DFT results

Q: What does collision-limit rate theory on ωB97M-V//ωB97X-D3(BJ) give for the gas-phase ligand exchange ScH2Cl + SiH4 → ScH3 + SiH3Cl (remark: not checked against measurements; no saddle was found, and the real rate may be far lower)?
A: The log10 rate constant (upper bound, cm3 molecule-1 s-1, 100 °C, high-P limit) is -29.2, the log10 rate constant (upper bound, cm3 molecule-1 s-1, 200 °C, high-P limit) is -24.9, the log10 rate constant (upper bound, cm3 molecule-1 s-1, 300 °C, high-P limit) is -22.2 and the log10 rate constant (upper bound, cm3 molecule-1 s-1, 400 °C, high-P limit) is -20.2.

Q: What does B2GP-PLYP-D3(BJ)//ωB97X-D3(BJ) give for vapor-phase MoCl5(NiPr2) splitting into neutral MoCl5 and NiPr2 fragments (remark: not checked against measurements)?
A: The bond dissociation energy at 0 K is 1.18 eV.

Q: What does ωB97M-V/C-PCM//B3LYP-D4 give for rupture of the Si–O linkage of Si(OH)3–OSi(CH3)3 by aqueous H3PO4, as a cluster model of a silylated oxide or low-k film (plus 3 explicit H2O, etchant conc. 1 M, proceeding associatively) (remark: this method missed its lab check; the change with temperature is unreliable)?
A: The log10 of the reaction rate per bond in 1/s from the Eyring equation at 80 °C with 1 M etchant is -1.0 and the log10 of the reaction rate per bond in 1/s from the Eyring equation at 160 °C with 1 M etchant is -0.6.

Q: What does DD-RSH-CAM give for Sn on Zn's site in MgZn3Se4 (space group P-43m) (an ordered alloy)?
A: The shortest Sn–Se separation, defect charge +2 is 2.54 Å, the displacement of Sn from the lattice site in charge state +2 is 0.00 Å, the shortest Sn–Se separation, defect charge +1 is 2.68 Å, the displacement of Sn from the lattice site in charge state +1 is 0.00 Å, the shortest Sn–Se separation, defect charge 0 is 2.81 Å and the displacement of Sn from the lattice site in charge state 0 is 0.04 Å.

Task: estimate the r²SCAN on r²SCAN+rVV10 geometries result for intact adsorbed ClF3 on bare, unpassivated (101) surface of the anatase polymorph of TiO2 (adsorption density 0.86 nm⁻²) (remark: at best metastable, as a reacted form is lower).
Answer: vacuum-level shift upon adsorption (vs. the adsorbate-free surface) 0.31 eV

Task: estimate the PBEsol on HSE06 geometries result for Y on Hf's site next to Zr on Hf's site in monoclinic HfO2 (space group P21/c) (charge 0, spin 1/2, about C1 symmetry, nucleus: O with 1 Zr at 1.99 Å, 1 Hf at 2.10 Å and 1 Y at 2.16 Å, 2.9 Å from the atom with the most spin).
Answer: isotropic hyperfine parameter a for ¹⁷O -3.75 MHz, anisotropic ¹⁷O hyperfine coupling constant b (A∥ = a + 2b) -6.98 MHz, ¹⁷O nuclear quadrupole coupling e²Qq/h -0.96 MHz and spin density integrated over the atom's Voronoi cell 0.045 electrons

Task: estimate the hybrid DFT (HSE06) result for a substitutional Ru dopant in diamond (C) (charge -1, spin 1/2, about C3v symmetry, nucleus: Ru with 12 C at 1.81 to 2.58 Å, part of the defect and with the most spin).
Answer: spin density integrated over the atom's Voronoi cell 0.318 electrons, s-orbital spin population in the atom's PAW sphere 0.002 electrons, p-orbital spin population in the atom's PAW sphere 0.068 electrons, d-orbital spin population in the atom's PAW sphere 0.223 electrons and f-orbital spin population in the atom's PAW sphere -0.001 electrons

Q: What does r²SCAN+rVV10 give for the band of the symmetric Si-C stretch of CH3 bonded to Si (mixed with the symmetric Si-O stretch of O bonded to two Si; one mode per cell) at the reacting site before the step O-SiMe3* + SiH2(NEt2)2 → O-SiH2(NEt2)* + SiMe3(NEt2) (earlier: SiMe3(NMe2) binds at O-H and loses NMe2 as HNMe2) on α-cristobalite SiO2(101) with a single-silanol density of 4.9 nm⁻² (cell area 1.6 nm²)?
A: The average interatomic distance in the bonds that stretch is 1.860 Å and the Cartesian force constant of the bonded pair projected onto the bond axis is 15.3 eV/Å².

Task: estimate the PBEsol (partly with r²SCAN force constants) + T-matrix result for a Ge dopant on an In site in rhombohedral ZnInGaO4 (space group R3m) (ordered host, defect in charge state +1) (remark: not checked against measurements; the defect's scattering is probably a little low; a charged defect's resonance can depend on the cell's size; the real, disordered material conducts heat much less well).
Answer: lowest resonance frequency of phonon scattering from scattering phase shifts, sharp and broad resonances alike 2.5 THz

Q: What does r²SCAN+rVV10 give for an orthorhombic (Pca2_1) Hf0.5Zr0.5O2(001) ferroelectric capacitor with V(110) electrodes at zero bias (8 cation planes thick, ordered alloy, bcc V strained to fit the film, abrupt single-domain model, polarization counted from cubic fluorite, polarized from bottom to top, with one O moved from the film's outermost layer into the electrode at the bottom interface, one per 79 Å², neutral cell) (remark: not checked against measurements)?
A: The d(vacancy–nearest Zr) after relaxation is 2.12 Å, the d(vacancy–nearest V) after relaxation is 1.87 Å, the d(vacancy–nearest O) after relaxation is 2.37 Å, the d(vacancy–nearest Hf) after relaxation is 2.58 Å and the distance from the moved O to the nearest V after relaxation is 1.89 Å.

Q: What does DFT (PBEsol) give for a 2-atom molybdenum nucleus on the clean monoclinic WO3(001) surface (putative global minimum, unreacted with the surface) (remark: the same calculation in r2SCAN+rVV10 missed its lab check; an atom lies within the surface; may include a change of the surface itself; rests on an intact structure that is metastable against reacting with the surface)?
A: The binding energy per atom relative to isolated adatoms (positive = bound) is -0.55 eV and the E_(N−1) + E1 − EN (adsorbed clusters and isolated adatom) is -1.09 eV.

Q: What does RPBE on r²SCAN geometries give for Bi diffusion by exchange with a vacancy in cubic ScAl (space group Pm-3m) (from substitutional Bi on the Sc sublattice plus an Sc vacancy, the most stable pair having Bi on an Al site) (remark: the same calculation in r2SCAN missed its lab check; the whole cell distorts, so it may depend on the cell's size; may not be converged with the cell's size; an upper bound)?
A: The activation energy for diffusion with a frozen-in vacancy concentration is 0.83 eV.

Q: What does HSE06 ΔSCF give for a Ga atom (bonded to 1 O at 1.89 Å, 1 Cl at 2.26 Å and 2 As at 2.45 to 2.53 Å; bonded to the added Cl; 0.6 Å into the In0.5Ga0.5As from the interface) at a Ga dangling bond (backed by two As and one O) with added Cl (charge 0; 0.1 Å into the In0.5Ga0.5As from the interface) in a stack of Al2O3/In0.5Ga0.5As(001) with the substrate ending in a cation plane (remark: atoms' shifts narrowly missed their lab check; one small model of the interface; the alloy is an ordered stand-in)?
A: The Ga 2p core-level shift relative to the mean binding energy inside defect-free In0.5Ga0.5As is 0.57 eV.

Q: What does r²SCAN+rVV10 give for a neutral In atom on Si's site in adsorbate-free Si(001)-(2×1) strained biaxially by +1.5% in the surface plane (2.44 nm² surface cell) (remark: this method missed its lab check; a bare dimer is flat rather than buckled in some state; includes a rearrangement of the surface; may include the trapping of the dopant's carrier; on this stretched face a flat dimer may be lower)?
A: The second-layer (first subsurface layer) segregation energy, referenced to the ninth layer, negative if favourable is -0.99 eV, the E(layer 3, under a dimer row) − E(layer 9) is -1.02 eV and the layer-9-to-layer-4 segregation energy, beneath-dimer-row position, negative values favour segregation is -1.03 eV.

Q: What does optB88-vdW//rev-vdW-DF2 give for the elementary step CH3CH2OH* → CH3CH2O* + H* on C6H6-covered Mo(110) with 1.7 preadsorbed C6H6 per nm² (surface cell area 1.75 nm²) (remark: the same calculation in rev-vdW-DF2 missed its lab check on clean surfaces' barriers)?
A: The Ea from the adsorbed reactant is 0.14 eV and the reverse activation barrier from the separately adsorbed products is 1.82 eV.

Task: estimate the DFT (r2SCAN) result for an As dopant on an Al site in α-Al2O3 (space group R-3c) (total spin moment of 1 μB in the -1 charge state and 0 μB in the -2 charge state) (remark: this method missed its lab check).
Answer: trap level Et − Ev (-2/-1) 5.65 eV and trap depth Ec − Et (-2/-1) 1.50 eV

Q: What does r²SCAN on HSE06 geometries give for Y on Hf's site next to Y on Hf's site in HfSiO4 (space group I41/amd) (charge 0, spin 1, about C2h symmetry, nucleus: Y with 8 O at 2.13 to 2.45 Å, part of the defect, 2.35 Å from the atom with the most spin, mean of 2 alike)?
A: The spin density integrated over the atom's Voronoi cell is -0.010 electrons.

Task: estimate the PBEsol ΔSCF on r²SCAN geometries result for an Al dopant on a Si site neighboring a C dopant on a N site in sinoite (Si2N2O) (charge 0, atom: O with 1 Si at 1.59 Å and 1 Al at 1.69 Å, 1.7 Å from the defect) (remark: such values missed their lab check; less sure, as charge may have moved towards the hole).
Answer: O 1s binding energy shift with respect to the pristine bulk -1.14 eV

Q: What does r²SCAN+rVV10//rev-vdW-DF2 give for CH3CHCHC* → CH2CHCHC* + H* on the Si/Ti-terminated C54-TiSi2(131) surface (lattice parameters a < b < c) (remark: not checked against measurements)?
A: The reaction energy with each species adsorbed separately is 0.20 eV.

Task: estimate the DFT (r2SCAN) result for an As dopant on a Si site neighboring a Cl dopant on a C site in 4H-SiC (4H host, defect with charge +1 and Cs point-group symmetry).
Answer: interatomic distance d_Cl–Si from the defect Cl, averaged over 2 adjacent Si atoms 2.201 Å and net spin magnetic moment 1 μ_B

Task: estimate the transition-state theory on r²SCAN+rVV10 result for the ligand transfer F* + SiCl(CH3)3 → Cl* + SiF(CH3)3, which hands Cl to a top Zr atom (originally bonded to 5 F and 3 O) on fluorinated monoclinic ZrO2(-111), with 18.0 F per nm² (1.33 nm² cell) (remark: this method missed its lab check on barriers; a lower path may exist; the products lie above the transition state; the starting site has a lower form; the surface is metastable, as it has a lower form).
Answer: log10 of the rate in s⁻¹ at which a free site reacts over the barrier with the gas at 1 Torr, 150 °C -6.8, log10 of the rate in s⁻¹ at which a free site reacts over the barrier with the gas at 1 Torr, 250 °C -5.5, log10 of the rate in s⁻¹ at which a free site reacts over the barrier with the gas at 1 Torr, 350 °C -4.6, log10 k (k in s⁻¹) at 150 °C, starting from the adsorbed state -1.7, log10 k (k in s⁻¹) at 250 °C, starting from the adsorbed state 0.7 and log10 k (k in s⁻¹) at 350 °C, starting from the adsorbed state 2.4

Q: What does r²SCAN+rVV10//rev-vdW-DF2 give for the reaction Al(N(CH3)2)3* → Al(N(CH3)2)2* + N(CH3)2* on Al-terminated θ-CuAl2(001) precovered with 2.2 dmap per nm² (1.83 nm² cell, dmap: 1-dimethylamino-2-propoxide) (remark: the same calculation in rev-vdW-DF2 missed its lab check on clean surfaces' barriers; the layer rearranges into a higher form than its reference, and a lower one may exist; the surface itself rearranges)?
A: The Ea from the adsorbed reactant is 1.59 eV.

Q: What does hybrid DFT (HSE06) give for an extra hydrogen atom in an interstitial position near the boundary between HfO2/SiO2 and the (001) face of Si0.5Ge0.5 strained to match silicon (1.3 Å inside the amorphous SiO2 layer from interface 1, the top (001) Si0.5Ge0.5 face, coordinated by 1 Si when q = +1 and by 1 Si when q = -1) (remark: one site in one model; one charge is only metastable; its rebonding leaves an atom further out short of a bond; this method missed its lab check; includes rebonding)?
A: The position of the vertical 0 → -1 level above the top of the valence band of Si0.5Ge0.5 is 0.81 eV, the ionic relaxation energy in charge state -1 after a vertical transition from charge state 0 is 1.01 eV and the ΔQ between the relaxed geometries of charge states 0 and -1 is 18.9 amu^½ Å.

Task: estimate the DFT (r2SCAN) result for a La dopant on a Zr site neighboring H at an interstitial site in ordered Hf0.5Zr0.5O2 (space group Pc) (ferroelectric orthorhombic phase with alternating (001) planes of Hf and Zr, q = -2) (remark: such values missed their lab check, which had only other elements).
Answer: initial-state Zr 3d core-level shift ΔEB with respect to the perfect crystal for the atom at 2.6 Å from the defect centre -0.23 eV

Task: estimate the r²SCAN on HSE06 geometries result for Mg on Al's site next to Zn on Al's site in wurtzite AlN (space group P63mc) (charge 0, spin 1, about Cs symmetry, nucleus: Zn with 4 N at 1.93 to 2.13 Å, part of the defect, 2.06 Å from the atom with the most spin).
Answer: ⁶⁷Zn quadrupolar coupling constant CQ -36.5 MHz and spin density integrated over the atom's Voronoi cell 0.112 electrons

Task: estimate the DFT (LDA) result for monoclinic (P21/c) HfO2 with La on 12.5% of the cation sites and Mo on 6.25% of the cation sites (stress-free, one quasi-random Hf26La4Mo2O64 cell) (remark: not checked against measurements; the monoclinic phase is strongly distorted).
Answer: average high-frequency dielectric constant ε∞ 5.25

Task: estimate the DFT (r2SCAN) result for an In atom (with a share of the trapped electrons; neighbours O at 2.15, 2.15, 2.20, 2.28 and 2.33 Å; nearest metal In at 2.96 Å; 3.13 Å from the defect) at interstitial H (charge -1; as a hydroxyl; nearest metals Ga at 2.4 Å, In at 2.6 Å, In at 2.7 Å, In at 2.8 Å and In at 2.9 Å) in amorphous In-Ga mixed oxide with a molar In-to-Ga ratio of 3:1 (remark: such values missed their lab check, which had only other elements; a learned potential made the glass; metals trap two of the electrons, and in HSE06 such forms are almost never as stable as charge +1; includes a lasting rearrangement of the glass).
Answer: ¹¹⁵In C_Q -113 MHz and EFG asymmetry parameter η 0.16

Q: What does r²SCAN+rVV10 give for the etch step (*N)Si(OH)3 + H2O(g) + H2O(g) → *NH + H2O(g) + Si(OH)4(g) (H2O breaking the last Si-N back bond, with a second H2O as the proton's relay; once the site has reacted with 2 H2O) on a-Si3N4 surface model with 4.3 NH2 sites and 4.3 NH sites per nm² (Si site, reactant r(Si-O) = 1.62, 1.64, 1.64 Å and r(Si-N) = 1.75 Å, rupture of the 1.75 Å bond, A_cell = 1.16 nm²) (remark: this method missed its lab check on barriers; a higher saddle may lie on the way; a lower path may exist; its edge-sharing tetrahedra may be unusually reactive; one patch of a glass that a learned potential made; one site of one small amorphous model; the surface is metastable, as it has a lower form)?
A: The E(TS) − E(adsorbed reactants) is 2.19 eV, the saddle-point energy relative to the separated-reactant asymptote is 0.87 eV and the transition-state energy relative to the adsorbed products is 2.56 eV.

Q: What does r²SCAN with semicore states give for an O atom (bonded to 3 In and 1 Zn at 2.02 to 2.31 Å) in amorphous oxide with a metal composition of In:Ga:Zn = 2:1:1 (quenched structure 8, no defects) (remark: such values missed their lab check; a learned potential made the glass)?
A: The C_Q(¹⁷O) is 2.33 MHz.

Task: estimate the r²SCAN+rVV10//rev-vdW-DF2 result for the reaction Ir(hfac)(CO)2* → Ir(CO)2* + hfac* on Ir(111) precovered with 11.2 Al per nm² (1.61 nm² cell, hfac: hexafluoroacetylacetonate) (remark: the same calculation in rev-vdW-DF2 missed its lab check on clean surfaces' barriers; the surface itself rearranges; it may split as it lands; the search may have missed a lower arrangement of the layer; the saddle is mainly another motion than the bond's breaking; further bonds break past the saddle).
Answer: Ea from the adsorbed reactant 0.20 eV

Task: estimate the LAK ΔSCF on r²SCAN geometries result for a Zn atom (neighbours O at 1.91, 1.94, 1.97 and 2.47 Å; nearest metal Ga at 2.80 Å; 2.73 Å from the defect) at an O vacancy (charge +2; the missing O was bonded to 2 Ga and 1 Zn; nearest metals Ga at 2.0 Å, Ga at 2.4 Å, Zn at 2.7 Å, Ga at 3.5 Å and Ga at 3.7 Å) in amorphous Ga-Zn oxide (Ga:Zn = 1:1) (remark: not checked against measurements; a learned potential made the glass; without the cell's charged background, about 0.2 eV higher per unit of positive charge).
Answer: Zn 2p binding energy relative to the average for zinc in the defect-free film 0.73 eV

Q: What does RPBE give for NiAl (CsCl prototype), Σ3 (111)[1-10] symmetric tilt grain boundary, W on Ni site (Γ = 1/0.57 atoms/nm²) (remark: not checked against measurements)?
A: The impurity segregation energy at the most favourable site with respect to a substitutional lattice site in bulk NiAl (negative = exothermic) is -0.33 eV.